First-principles data

initially bare α-Al2O3(1-102), after adsorbing 0.8 HBr per nm², 1.22 nm² cell by HSE06//r2SCAN+rVV10 → ΔE_vac vs. the unmodified surface (referenced to the potential deep in the slab) 0.56 eV